Task: estimate the SevenNet-0 (machine-learned potential) result for Y4InZn in P4/mmm, no. 123 (using the Y4AuZn cell parameters).
Answer: lowest zone-centre optic mode frequency (negative when imaginary) 38.18 1/cm

Q: What does rigid-ion Morse (force field) give for MgSnO3 in C2/m, no. 12?
A: The V/N is 12.0 Å³ per atom.